DFT results

According to r2SCAN+DMFT at 600 K, paramagnetic, BO3W in R-3c (double counting: following, kelvin: 600) has a DMFT bandgap Eg in the PM phase of 2.3 eV, a largest screened local moment along one axis from paramagnetic DMFT of 2.83 μB and a highest DMFT-calculated instantaneous local moment along the quantization axis of 2.97 μB.

According to r2SCAN+rVV10, from the optical spectrum, AgCuZnAlSe4 in I-4 has a Drude plasma frequency of 2.22 eV.

At the r²SCAN level, a (110) slab of InO6PtTa in P4_2nm shows an E_vac − EF of 6.69 eV.

At the G0W0 from r2SCAN level, lutetium monosulfide in P-6m2 shows an inelastic lifetime τ of 2 eV electrons in the G0W0 approximation of 7.5 fs, an electron IMFP at 2 eV (G0W0) of 3.4 nm, an electron IMFP at 5 eV (G0W0) of 0.9 nm, a G0W0 quasiparticle lifetime of holes 2 eV below the Fermi level of 0.8 fs and an inelastic scattering length of holes at 2 eV in the G0W0 approximation of 0.4 nm.

At the HSE06 with spin-orbit coupling level, Bi4Te in P-3m1 shows a bandgap calculated using HSE06 with SOC of 0.00 eV.

At the r²SCAN level, BaMgSn in P4/nmm shows a crystallographic density Dx of 4.67 g cm⁻³, a crystal binding energy relative to isolated atoms of 3.02 eV/atom and an electronic density of states at the Fermi level N(EF) of 0.084 per eV per atom.

At the r²SCAN level, AsGe2SbSe2 in P3m1 shows a shear modulus of elasticity of 17 GPa and a modulus of elasticity of 42 GPa.

According to r2SCAN+U, F6MgMnNa2 in R3 has a shear modulus of elasticity of 33 GPa and a modulus of elasticity of 87 GPa.

At the HSEsol level, Si7P8 in C2/m shows a ΔHf of -0.13 eV/atom.

At the r²SCAN level, Mg2NiO3 in P-3m1 shows a ΔHf of -2.37 eV/atom.

According to HSE, As2Cs3In in P2_1/c has a theoretical minimum direct energy gap of 1.29 eV.

According to r²SCAN, a (102) slab of Be3HgTe4 in I-42m has an IP of 5.49 eV.